DFT results

With rev-vdW-DF2//r2SCAN+rVV10, we obtain for a neutral In atom on Si's site in clean Si(001)-(2×1) surface, εxx = εyy = +1.5% (surface cell area 2.44 nm²) (remark: r2SCAN+rVV10 missed its lab check; a bare dimer is flat rather than buckled in some state; includes a rearrangement of the surface; may include the trapping of the dopant's carrier; on this stretched face a flat dimer may be lower) a segregation energy from the ninth to the second atomic layer, negative if favourable of -0.89 eV, an E_seg(9→3), site below a dimer row, negative = favourable of -0.86 eV and an energy change on moving the atom from the ninth to the fourth layer, beneath a dimer row of -0.81 eV.
Calculations on a neutral Te atom on Si's site in otherwise bare Si(001)-2×1 surface with a full top layer of Sb atoms (surface cell area 2.36 nm²) with RPBE//r2SCAN+rVV10 (remark: r2SCAN+rVV10 missed its lab check) yield a segregation energy from the ninth to the second atomic layer, negative if favourable of -0.82 eV, a third-layer segregation energy between the dimer rows, referenced to the ninth layer, negative if favourable of -0.10 eV, an energy change on moving the atom from the ninth to the fourth layer, beneath a dimer row of 0.27 eV and an E_seg, 9th → 6th layer (negative if favorable) of -0.05 eV.